the reaction Ir(acac)(CO)2(g) + 27/2 H2O2(g) → Ir(s) + 7 CO2(g) + 17 H2O(g), acac: acetylacetonate
functional: ωB97M(2) with measured sublimation enthalpies
remark: the same calculation in ωB97M-V missed its lab check
ΔrH(298 K): -44.73 eV

Al (space group Fm3̄m, No. 225), Si_Al-N_i pair, supercell of 108 sites, pair distance 4.37 Å, 1 shared host neighbour, N with 4 neighbouring Al
functional: DFT (r2SCAN)
d_min(N-Al): 1.85 Å

C (space group Fd3̄m, No. 227), C-site Bi at the (111) ISF, charge state +1
functional: r2SCAN (VASP)
remark: not checked against measurements
E_seg at the site nearest the fault plane, negative for binding: -0.923 eV

P–Cu pair (neutral atoms, isolated), lowest state identified, spin-unrestricted SCF
functional: scalar-relativistic r2SCAN
remark: spin-contaminated, so the true ground state's may differ
Nα − Nβ at R = 0.2 Å: 0.00
Nα − Nβ at R = 0.3 Å: 0.00
Nα − Nβ at R = 0.6 Å: 0.00

an isolated pair of neutral Pd and I atoms, lowest electronic state found, head-on collision, by centre-of-mass energy
functional: scalar-relativistic PBE0
remark: not checked against measurements
classical turning point at 1000 eV: 0.721 Å
classical turning point at 3000 eV: 0.521 Å

gas-phase ion-pair formation e⁻ + SiMe2(tBu) → SiMe(tBu)⁺ + CH3⁻ + e⁻
functional: r2SCAN-D4//ωB97X-D3(BJ)
remark: not checked against measurements
reaction threshold energy from thermochemistry at 0 K: 10.05 eV

Si–Si bond-breaking reaction between HF₂⁻ and Si(GeH₃)(SiH₃)(OH)-SiH₃, a cluster model for SiGe, in water, 3 extra explicit H2O, [etchant] = 1 M, associative pathway
functional: ωB97M-V/C-PCM//B3LYP-D4
remark: this method missed its lab check; rough, as its top isn't a saddle
ΔG‡(25 °C, largest rise from reactants or any earlier minimum): 70.0 kJ mol⁻¹
base-10 logarithm of the per-bond Eyring rate in s⁻¹ at 25 °C and an etchant concentration of 1 mol L⁻¹: 0.5

tetragonal (P42/nmc) ZrO₂ co-doped with La on 6.25% and Y on 6.25% of the cation sites, with compensating vacancies on 3.12% of the O sites, 0 GPa, Zr₂₈La₂Y₂O₆₂ quasirandom supercell, single configuration
functional: DFT-PBEsol
remark: not checked against measurements
shortest cell edge in the pseudocubic setting: 5.128 Å
middle pseudocubic lattice parameter: 5.128 Å
pseudocubic long-axis length: 5.167 Å

Mo_n (n = 4) on bare rutile-phase TiO₂(110), lowest-energy geometry found, no chemical reaction with the support
functional: HSE06+D3(BJ)//r2SCAN+rVV10
remark: the same calculation in r2SCAN+rVV10 missed its lab check; the program warned about an electronic state; depends on the slab's thickness
binding energy per atom relative to isolated adatoms (positive = bound): 1.31 eV
per-atom atomization energy of the supported cluster, to free atoms and the bare surface: 3.54 eV
E_frag (2 + 2 atoms, fragments adsorbed): 1.63 eV

monoclinic ZrO₂ (space group P2₁/c, No. 14), Si_Zr, charge 0, C1 symmetry, local vibrational mode: the 2nd highest of 3
functional: DFT (r2SCAN)
remark: its lab check passed, but had no case like this; the structure may be metastable in r2SCAN
harmonic vibrational frequency: 855 cm⁻¹
harmonic LVM frequency ω with ³⁰Si instead of ²⁸Si as the defect Si atom: 850 cm⁻¹

Si₂H₆_ads on copper (111)
functional: detailed balance with unit sticking on rev-vdW-DF2
remark: this method missed its lab check on binding energies; an adsorbate has partly split
base-10 logarithm of the desorption rate constant in s⁻¹ at 200 °C: 6.5
base-10 logarithm of the desorption rate constant in s⁻¹ at 300 °C: 8.2
base-10 logarithm of the desorption rate constant in s⁻¹ at 400 °C: 9.4

pristine Mo(110), N atom (bonded to H and 2 C, and to Mo of the surface) of intact adsorbed imidazole, areal coverage of 0.89 per square nanometer
functional: RPBE ΔSCF on r2SCAN+rVV10 geometries
remark: not checked against measurements
core-level N 1s binding-energy shift (relative to N bonded to H and 2 C in gaseous imidazole, after adding the adsorbate-free surface's work function): -2.42 eV

Al₂Cu (space group I4/mcm, No. 140), Ge_Cu
functional: DFT (r2SCAN)
remark: not checked against measurements
solution energy of Ge relative to bulk Ge and bulk Cu: 1.29 eV

wurtzite GaN, Ge_Ga, direction-averaged, q = +1, n_def = 1e20 cm⁻³, carrier-phonon scattering not included
functional: HSE06 (partly with r2SCAN force constants) + T-matrix and Boltzmann transport
remark: the same calculation in r2SCAN missed its lab check on dopants that give free carriers; the defect's scattering is probably a little low
κL reduction at room temperature: 11 %
excess thermal resistivity at room temperature: 0.52 m K/kW

solid Zr(thd)3(NO3), molecular crystal, space group P-1, 2 formula units per primitive cell, hypothetical packing copied from the Hf analogue, an ordered model of a disordered crystal
functional: rev-vdW-DF2
mass per unit volume: 1.243 g/cm³

gas-phase ion-pair dissociation e⁻ + MgCl(NCO) → Mg(NCO)⁺ + Cl⁻ + e⁻
functional: r2SCAN-D4//ωB97X-D3(BJ)
remark: not checked against measurements
reaction threshold energy from thermochemistry at 0 K: 8.96 eV

gaseous RhF(OH), name: fluoro(hydroxo)rhodium
functional: PBE0-D3(BJ)//ωB97X-D3(BJ)
remark: not checked against measurements
ionization energy without geometry relaxation: 10.04 eV
IE_ad: 9.82 eV
EA_vert: 1.97 eV
adiabatic electron affinity: 2.11 eV
vertical detachment energy of the anion: 2.33 eV

gaseous PI2, name: phosphorus diiodide
functional: ωB97M-V without VV10//ωB97X-D3(BJ)
remark: not checked against measurements
orientationally averaged static electronic polarizability: 14.8 Å3

amorphous SiBCN with 8% H (modelled as Si28B24N54C8H10), one N2 molecule, at one cell's lowest site, centred 3.06 Å from the nearest atom of the undisturbed glass, closest contact N to H 2.64 Å
functional: r2SCAN on r2SCAN+rVV10 geometries
remark: not checked against measurements; the glass is a bond-switching model; for the intact gas, which may also react with the glass
solution energy (relative to the free gas, negative if bound): -0.12 eV

CH3N(CH3)CH2CN(CH2)CH3 adsorbed on Al/Co-terminated CoAl(110)
functional: rev-vdW-DF2
d_min(C–Co), adsorbate C to surface Co: 1.87 Å
d_min(N–Co), adsorbate N to surface Co: 2.19 Å
maximum C–N bond distance in the adsorbate: 1.49 Å
C–C bond length in the adsorbate: 1.52 Å

free-standing defect-free H-phase MoS₂ monolayer with one Al adatom, at 2% biaxial tensile strain, at the relaxed adatom position
functional: r2SCAN+rVV10
remark: the spin state depends on the k-mesh
Hirshfeld spin population of Al, N↑ − N↓: 0.01 μB
total spin moment M_tot: 1 μB

YAl₂ (space group Fd3̄m, No. 227), randomly distributed substitutional Y on Al sites, concentration 9% on the aluminum sublattice, 5.9 per 100 sites overall, frozen ions, orientationally averaged
functional: r2SCAN + Kubo-Greenwood on PBEsol geometries
remark: not checked against measurements
ρ_res: 161 μΩ cm
residual resistivity per unit defect concentration: 27 μΩ cm per % of sites

reaction in water with HF and Sb(OH)₂(OSb(OH)₂) as reactants and SbF(OH)₂ and Sb(OH)₃ as products, undissociated species, c = 1 mol/L, pure H2O as implicit solvent only
functional: r2SCAN-D4/SMD//B3LYP-D4
remark: checked against only a few measurements; the continuum hydrates HF too weakly
ΔG_rxn at 25 °C: -45.4 kJ mol⁻¹

amorphous Al₂O₃ with 7.2 OH/nm², reaction SiPh(OMe)3 → SiPh(OMe)2* + OMe* (SiPh(OMe)3 = trimethoxy(phenyl)silane), 2.22 nm² supercell
functional: ωB97M-V//r2SCAN+rVV10
remark: r2SCAN+rVV10 missed its lab check on barriers; one patch of a glass that a learned potential made; the slab has a lower form
energy barrier with respect to the adsorbed state: 1.18 eV
saddle-point energy relative to the isolated reactants: -0.60 eV